Calculations on MgZn3Pt6Si2 [R3m] with DFT (r2SCAN) (remark: doubtful: the cell and its end members may not have kept one structure) yield an alloy formation enthalpy from the R3̄m parent compounds Mg₂Pt₃Si and Zn₂Pt₃Si of -5.616 meV atom⁻¹.